amorphous C78H22 at 2.661 g/cm³
functional: r2SCAN+rVV10
remark: a learned potential made the glass; the glass is under strong stress; this method failed its lab check; its conductivities tend to be low
thermal conductivity (Allen-Feldman, 100 K): 0.429 W/(m·K)
thermal conductivity (Allen-Feldman, 150 K): 0.812 W/(m·K)
thermal conductivity (Allen-Feldman, 200 K): 1.20 W/(m·K)
thermal conductivity (Allen-Feldman, 250 K): 1.56 W/(m·K)
thermal conductivity (Allen-Feldman, 400 K): 2.35 W/(m·K)
thermal conductivity (Allen-Feldman, 500 K): 2.68 W/(m·K)

amorphous zirconium bismuth oxide (Bi/(Zr+Bi) = 0.4)
functional: r2SCAN+rVV10
remark: a learned potential made the glass; this method failed its lab check; its conductivities tend to be low
thermal conductivity (Allen-Feldman, 600 K): 0.829 W/(m·K)

amorphous tantalum gallium oxide (Ga/(Ta+Ga) = 0.35)
functional: r2SCAN+rVV10
remark: a learned potential made the glass; this method failed its lab check; its conductivities tend to be low
thermal conductivity (Allen-Feldman, 100 K): 0.349 W/(m·K)
thermal conductivity (Allen-Feldman, 150 K): 0.459 W/(m·K)
thermal conductivity (Allen-Feldman, 200 K): 0.536 W/(m·K)
thermal conductivity (Allen-Feldman, 250 K): 0.594 W/(m·K)
thermal conductivity (Allen-Feldman, 400 K): 0.695 W/(m·K)
thermal conductivity (Allen-Feldman, 500 K): 0.730 W/(m·K)

amorphous tantalum magnesium hafnium oxide (Mg/(Ta+Mg+Hf) = 0.37, Hf/(Ta+Mg+Hf) = 0.09)
functional: r2SCAN+rVV10
remark: a learned potential made the glass; this method failed its lab check; its conductivities tend to be low
thermal conductivity (Allen-Feldman, 100 K): 0.382 W/(m·K)
thermal conductivity (Allen-Feldman, 150 K): 0.536 W/(m·K)
thermal conductivity (Allen-Feldman, 200 K): 0.649 W/(m·K)
thermal conductivity (Allen-Feldman, 250 K): 0.731 W/(m·K)
thermal conductivity (Allen-Feldman, 400 K): 0.864 W/(m·K)
thermal conductivity (Allen-Feldman, 500 K): 0.907 W/(m·K)

amorphous tin gallium germanium oxide (Ga/(Sn+Ga+Ge) = 0.23, Ge/(Sn+Ga+Ge) = 0.2)
functional: r2SCAN+rVV10
remark: a learned potential made the glass; this method failed its lab check; its conductivities tend to be low
thermal conductivity (Allen-Feldman, 100 K): 0.412 W/(m·K)
thermal conductivity (Allen-Feldman, 150 K): 0.552 W/(m·K)
thermal conductivity (Allen-Feldman, 200 K): 0.648 W/(m·K)
thermal conductivity (Allen-Feldman, 250 K): 0.716 W/(m·K)
thermal conductivity (Allen-Feldman, 400 K): 0.825 W/(m·K)
thermal conductivity (Allen-Feldman, 500 K): 0.859 W/(m·K)

a-SiAlON (27 at.% Si, 11.6 at.% Al, 41.8 at.% O and 19.7 at.% N)
functional: r2SCAN+rVV10
remark: a learned potential made the glass; this method failed its lab check; its conductivities tend to be low
thermal conductivity (Allen-Feldman, 600 K): 1.44 W/(m·K)

amorphous Si51Ca31P18 oxide
functional: r2SCAN+rVV10
remark: a learned potential made the glass; this method failed its lab check; its conductivities tend to be low
thermal conductivity (Allen-Feldman, 600 K): 0.854 W/(m·K)

amorphous silicon aluminum zinc oxide (Si₀.₇₉Al₀.₁₁Zn₀.₁O₁.₈₄₅)
functional: r2SCAN+rVV10
remark: a learned potential made the glass; the cells have voids; this method failed its lab check; its conductivities tend to be low
thermal conductivity (Allen-Feldman, 100 K): 0.435 W/(m·K)
thermal conductivity (Allen-Feldman, 150 K): 0.598 W/(m·K)
thermal conductivity (Allen-Feldman, 200 K): 0.712 W/(m·K)
thermal conductivity (Allen-Feldman, 250 K): 0.796 W/(m·K)
thermal conductivity (Allen-Feldman, 400 K): 0.945 W/(m·K)
thermal conductivity (Allen-Feldman, 500 K): 1.00 W/(m·K)

a-Te-As-Se-Ge (10 at.% As, 8 at.% Se and 6 at.% Ge, balance Te)
functional: r2SCAN+rVV10
remark: a learned potential made the glass; this method failed its lab check; its conductivities tend to be low
thermal conductivity (Allen-Feldman, 100 K): 0.130 W/(m·K)
thermal conductivity (Allen-Feldman, 150 K): 0.134 W/(m·K)
thermal conductivity (Allen-Feldman, 200 K): 0.136 W/(m·K)
thermal conductivity (Allen-Feldman, 250 K): 0.136 W/(m·K)
thermal conductivity (Allen-Feldman, 400 K): 0.137 W/(m·K)
thermal conductivity (Allen-Feldman, 500 K): 0.137 W/(m·K)

amorphous aluminum barium silicon zirconium oxide (Ba/(Al+Ba+Si+Zr) = 0.25, Si/(Al+Ba+Si+Zr) = 0.16, Zr/(Al+Ba+Si+Zr) = 0.05)
functional: r2SCAN+rVV10
remark: a learned potential made the glass; this method failed its lab check; its conductivities tend to be low
thermal conductivity (Allen-Feldman, 600 K): 0.811 W/(m·K)

amorphous hafnium aluminum oxide (Al/(Hf+Al) = 0.28)
functional: r2SCAN+rVV10
remark: a learned potential made the glass; this method failed its lab check; its conductivities tend to be low
thermal conductivity (Allen-Feldman, 100 K): 0.383 W/(m·K)
thermal conductivity (Allen-Feldman, 150 K): 0.550 W/(m·K)
thermal conductivity (Allen-Feldman, 200 K): 0.683 W/(m·K)
thermal conductivity (Allen-Feldman, 250 K): 0.784 W/(m·K)
thermal conductivity (Allen-Feldman, 400 K): 0.951 W/(m·K)
thermal conductivity (Allen-Feldman, 500 K): 1.00 W/(m·K)

amorphous Si65Ge35 oxide
functional: r2SCAN+rVV10
remark: a learned potential made the glass; this method failed its lab check; its conductivities tend to be low
thermal conductivity (Allen-Feldman, 600 K): 0.856 W/(m·K)

amorphous Bi54La26Hf20 oxide
functional: r2SCAN+rVV10
remark: a learned potential made the glass; this method failed its lab check; its conductivities tend to be low
thermal conductivity (Allen-Feldman, 100 K): 0.305 W/(m·K)
thermal conductivity (Allen-Feldman, 150 K): 0.404 W/(m·K)
thermal conductivity (Allen-Feldman, 200 K): 0.476 W/(m·K)
thermal conductivity (Allen-Feldman, 250 K): 0.524 W/(m·K)
thermal conductivity (Allen-Feldman, 400 K): 0.596 W/(m·K)
thermal conductivity (Allen-Feldman, 500 K): 0.617 W/(m·K)

amorphous Si25Se60Te15
functional: r2SCAN+rVV10
remark: a learned potential made the glass; this method failed its lab check; its conductivities tend to be low
thermal conductivity (Allen-Feldman, 100 K): 0.114 W/(m·K)
thermal conductivity (Allen-Feldman, 150 K): 0.123 W/(m·K)
thermal conductivity (Allen-Feldman, 200 K): 0.129 W/(m·K)
thermal conductivity (Allen-Feldman, 250 K): 0.133 W/(m·K)
thermal conductivity (Allen-Feldman, 400 K): 0.138 W/(m·K)
thermal conductivity (Allen-Feldman, 500 K): 0.140 W/(m·K)

a-SiB₀.₁₂₄ (2.267 g/cc)
functional: r2SCAN+rVV10
remark: a learned potential made the glass; this method failed its lab check; its conductivities tend to be low
thermal conductivity (Allen-Feldman, 100 K): 0.453 W/(m·K)
thermal conductivity (Allen-Feldman, 150 K): 0.598 W/(m·K)
thermal conductivity (Allen-Feldman, 200 K): 0.679 W/(m·K)
thermal conductivity (Allen-Feldman, 250 K): 0.726 W/(m·K)
thermal conductivity (Allen-Feldman, 400 K): 0.787 W/(m·K)
thermal conductivity (Allen-Feldman, 500 K): 0.803 W/(m·K)

a-Se-Ga-Ge (26 at.% Ga and 25 at.% Ge, balance Se)
functional: r2SCAN+rVV10
remark: a learned potential made the glass; this method failed its lab check; its conductivities tend to be low
thermal conductivity (Allen-Feldman, 600 K): 0.247 W/(m·K)

a-HfLuON (24.6 at.% Hf, 16.4 at.% Lu, 29.5 at.% O and 29.5 at.% N)
functional: r2SCAN+rVV10
remark: a learned potential made the glass; this method failed its lab check; its conductivities tend to be low
thermal conductivity (Allen-Feldman, 600 K): 0.853 W/(m·K)

amorphous silicon zirconium zinc tellurium oxide (Si/(Si+Zr+Zn+Te) = 0.22, Zr/(Si+Zr+Zn+Te) = 0.18, Zn/(Si+Zr+Zn+Te) = 0.06)
functional: r2SCAN+rVV10
remark: a learned potential made the glass; this method failed its lab check; its conductivities tend to be low
thermal conductivity (Allen-Feldman, 100 K): 0.303 W/(m·K)
thermal conductivity (Allen-Feldman, 150 K): 0.393 W/(m·K)
thermal conductivity (Allen-Feldman, 200 K): 0.454 W/(m·K)
thermal conductivity (Allen-Feldman, 250 K): 0.497 W/(m·K)
thermal conductivity (Allen-Feldman, 400 K): 0.568 W/(m·K)
thermal conductivity (Allen-Feldman, 500 K): 0.591 W/(m·K)

a-Te-Ge-Se (33 at.% Ge and 22 at.% Se, balance Te)
functional: r2SCAN+rVV10
remark: a learned potential made the glass; this method failed its lab check; its conductivities tend to be low
thermal conductivity (Allen-Feldman, 100 K): 0.127 W/(m·K)
thermal conductivity (Allen-Feldman, 150 K): 0.132 W/(m·K)
thermal conductivity (Allen-Feldman, 200 K): 0.134 W/(m·K)
thermal conductivity (Allen-Feldman, 250 K): 0.135 W/(m·K)
thermal conductivity (Allen-Feldman, 400 K): 0.137 W/(m·K)
thermal conductivity (Allen-Feldman, 500 K): 0.137 W/(m·K)

a-Si-Hf-Ge-O (cation ratio Si:Hf:Ge = 42:32:26)
functional: r2SCAN+rVV10
remark: a learned potential made the glass; the cells have voids; this method failed its lab check; its conductivities tend to be low
thermal conductivity (Allen-Feldman, 600 K): 0.662 W/(m·K)

amorphous As45Se55
functional: r2SCAN+rVV10
remark: a learned potential made the glass; this method failed its lab check; its conductivities tend to be low
thermal conductivity (Allen-Feldman, 600 K): 0.156 W/(m·K)

a-AlHfON (20.8 at.% Al, 17.7 at.% Hf, 51 at.% O and 10.4 at.% N)
functional: r2SCAN+rVV10
remark: a learned potential made the glass; this method failed its lab check; its conductivities tend to be low
thermal conductivity (Allen-Feldman, 600 K): 1.06 W/(m·K)

a-IGTO (Sn:Ga:In = 38:32:30)
functional: r2SCAN+rVV10
remark: a learned potential made the glass; this method failed its lab check; its conductivities tend to be low
thermal conductivity (Allen-Feldman, 600 K): 0.933 W/(m·K)

a-Se-As-Te (39 at.% As and 13 at.% Te, balance Se)
functional: r2SCAN+rVV10
remark: a learned potential made the glass; this method failed its lab check; its conductivities tend to be low
thermal conductivity (Allen-Feldman, 100 K): 0.129 W/(m·K)
thermal conductivity (Allen-Feldman, 150 K): 0.136 W/(m·K)
thermal conductivity (Allen-Feldman, 200 K): 0.139 W/(m·K)
thermal conductivity (Allen-Feldman, 250 K): 0.141 W/(m·K)
thermal conductivity (Allen-Feldman, 400 K): 0.143 W/(m·K)
thermal conductivity (Allen-Feldman, 500 K): 0.143 W/(m·K)